r2SCAN+D3 gives CeRu2Si2 (I4/mmm) a m$_{spin}$(Ce) of 0.81 μB.